Calculated properties

| compound | symmetry | system | method | remark | result |
|---|---|---|---|---|---|
| aqueous Si-N acid hydrolysis of SiF3-N(SiH3)2 (SiN cluster model) with H3O⁺ | - | with 4 extra explicit water molecules and 1 M etchant, via an associative route | ωB97M-V/SMD//B3LYP-D4 | this method missed its lab check; probably too high, as the hydronium must stay beside the bond; ωB97M-V's Si-N barriers are far below those from measured etch rates | Gibbs energy barrier at 25 °C (largest rise from the reactants or any minimum reached first) 53.9 kJ/mol; log10 of the Eyring rate per bond in s⁻¹ (25 °C, 1 mol/L of etchant) 3.4; log10 of the second-order Eyring rate constant per bond in L mol⁻¹ s⁻¹ (25 °C, dilute limit) 3.4 |
| magnesium aluminate spinel | - | point defect K_Mg | HSE06 | not checked against measurements | zero phonon line (electron capture at charge 0) 5.73 eV; relaxation energy (electron capture at charge 0) 1.38 eV; mean phonon energy (electron capture at charge 0) 80 meV; lower bound on the Huang Rhys factor (electron capture at charge 0) 17.2; classical barrier to nonradiative capture (electron capture at charge 0) 3.42 eV; emission peak if radiative (electron capture at charge 0) 4.35 eV |
| diffusion of the pair of substitutional Al and a vacancy on Si sites along the (011) twin boundary in C54 TiSi2 | - | a, b, c in order of increasing length | PBEsol | not checked against measurements | segregation energy from the same defect in bulk TiSi2 (negative if bound) -0.45 eV |
| CoSi2 (cobalt disilicide) | Fm-3m, cubic | Sc dissolved, Δμ_i ≤ 0 and vacancy E_f ≥ 0 as the only bounds on the rich limits, no limits from other compounds | PBEsol on r2SCAN geometries | the same calculation in r2SCAN missed its lab check; this route is in doubt | equilibrium activation energy of diffusion by Co vacancies, from its most stable site (Co-rich) 6.46 eV; equilibrium activation energy of diffusion by Co vacancies, from its most stable site (Si-rich) 2.12 eV |
| gaseous GaF3(C2H4) | - | name: (ethylene)trifluorogallium | G0W0@ωB97X-D3(BJ)//ωB97X-D3(BJ) | not checked against measurements | binding energy of occupied level 2 (counted from the highest, with levels of like energy grouped) 14.2 eV; binding energy of occupied level 3 (counted from the highest, with levels of like energy grouped) 14.2 eV; binding energy of occupied level 4 (counted from the highest, with levels of like energy grouped) 14.9 eV; binding energy of occupied level 5 (counted from the highest, with levels of like energy grouped) 15.1 eV; binding energy of occupied level 6 (counted from the highest, with levels of like energy grouped) 15.4 eV; binding energy of occupied level 7 (counted from the highest, with levels of like energy grouped) 16.7 eV |
| wurtzite GaN | P63mc | Ca on Ga's site next to Si on Ga's site, net spin 1 μB at charge +1 and 0 μB at charge 0 | DD-r2SCAN | such values missed their lab check | vertical emission energy if radiative (electron capture at charge +1) 2.50 eV; vertical photoionization energy (hole release from charge +1) 1.19 eV |
| amorphous Si28B6P4O75 (BPSG, 3 B : 2 P : 14 Si) | - | reaction B-O + HBr → B-Br + H-O of one molecule with one B-O bond, for one 1.38 Å bond taken as typical, with O (linking 1 B and 1 P at 142°) displaced from the attacked B (3-fold coordinated by O) | PBE0-D3(BJ) on r2SCAN+rVV10 geometries | the glass is a bond-switching model | computed gap of the cell at Γ (before the molecule comes) 7.81 eV; computed gap of the cell at Γ (with the molecule beside it, before it reacts) 7.23 eV; computed gap of the cell at Γ (in the product) 7.17 eV |
| 2H-molybdenum disulfide | - | (Ti_Mo + V_S) complex, 2H polytype, at the measured lattice, charge -2, atom: Mo with 5 S at 2.37 to 2.40 Å, 2.4 Å from the defect | HSE06 ΔSCF on r2SCAN geometries | such values missed their lab check, which had only other elements | core-level Mo 3d binding-energy shift (relative to the perfect crystal) -1.29 eV |
| wurtzite AlN with Y on 16.7% of the cation sites, with the dopants confined to every second basal plane | - | stress-free, Al40Y8N48 cell, lowest unconstrained path found for polarization reversal in 48 formula units | LDA | not checked against measurements | switching barrier 73.6 meV per formula unit |
| amorphous GaZnO_x (Ga/Zn = 5/1) | - | O atom (bonded to 2 Ga and 1 Zn; 3.40 Å from the defect) at an O vacancy holding two H (charge +2; as one H on metal and a hydroxyl; the missing O was bonded to 3 Ga; nearest metals Ga at 1.9 Å, Ga at 2.0 Å, Ga at 2.1 Å, Zn at 3.0 Å and Ga at 3.1 Å) | LAK on r2SCAN geometries | such values missed their lab check; a learned potential made the glass; the sign means little, as η is near 1 | quadrupole coupling C_Q of ¹⁷O 3.77 MHz |
| cubic yttrium oxide | - | point defect N_O, total magnetic moment 1 μB for q = +4 and 2 μB for q = +3, metastable configuration at q = +3 | DD-r2SCAN | it has rearranged away from the named sites; one charge is never the lowest (negative U) | mass-weighted displacement ΔQ between the charge states (+4/+3) 2.79 amu^½ Å; largest displacement of an atom between the charge states (+4/+3) 0.16 Å |
| alpha-quartz SiO2 | P3221 | As on Si's site next to C on O's site, net spin 1 μB at charge +2 and 0 μB at charge +1 | DD-r2SCAN | it has rearranged away from the named sites; the same atoms are lower as another defect | transition level above valence band (+2/+1) 2.50 eV; transition level below conduction band (+2/+1) 8.08 eV |
| isolated C atom on pristine Pnma-NiSi(010) (b < a, c) | - | - | transition-state theory on r2SCAN+rVV10 | this method missed its lab check on barriers; a lower route may have been missed; the thin slab distorts; the surface is metastable, as it has a lower form; the prefactor is assumed, and may be tenfold off | rate per path of hopping in the second easiest direction (25 °C) 1.5e-20 s⁻¹; rate per path of hopping in the second easiest direction (100 °C) 6.5e-14 s⁻¹; rate per path of hopping in the second easiest direction (250 °C) 2.5e-06 s⁻¹; rate per path of hopping in the second easiest direction (400 °C) 0.040 s⁻¹ |
| zinc-blende gallium arsenide | - | (C_As + V_Ga) complex, total magnetic moment 1 μB for q = -1 and 2 μB for q = -2, metastable configuration at q = -1 | HISS | may be a broken-symmetry spin state; the pair isn't bound at some charges; from an extrapolated curve; such values missed their lab check | relaxation energy (charge -1, from the geometry of charge -2) 0.28 eV; Huang Rhys factor (charge -1, from the geometry of charge -2) 23 |
| reaction Ru(C6H6)(tmm)* → Ru(cyclo[CCHCHCHCHCH])(tmm)* + H* on Ru(0001) precovered with 7.5 CO per nm² | - | 1.59 nm² cell, tmm: trimethylenemethane | harmonic transition-state theory on rev-vdW-DF2 | this method missed its lab check on clean surfaces' barriers; any barrier to entering the layer is left out; may be too fast, as any rise to the separated fragments isn't counted | log10 of the reaction probability per collision from the gas (300 °C, if the layer doesn't block it) 0.0 |
| interstitially incorporated Mo in amorphous MgSiO3 | - | q = +3, midgap Fermi level, mean over the most stable site in each supercell | DD-PBE0 on r2SCAN geometries | not checked against measurements; a learned potential made the glass | solution energy (against a free Mo atom) -3.87 eV |